Calculated properties

Formula; System; Method; Remark; Harmonic wavenumber (intensity-weighted mean) [cm-1]
α-cristobalite SiO₂(101) with a single-silanol density of 4.9 nm⁻²; "band of the Si-O stretch of OH bonded to Si (mixed with the motion of the slab's own bonds; bend of OH bonded to Si; 2 modes per cell) at the reacting site before the step O-SiMe3* + GaMe3 → O-GaMe2* + SiMe4 (earlier: SiMe3(NMe2) binds at O-H and loses NMe2 as HNMe2), cell area 1.6 nm²"; rev-vdW-DF2; such values missed their lab check in r2SCAN+rVV10; 948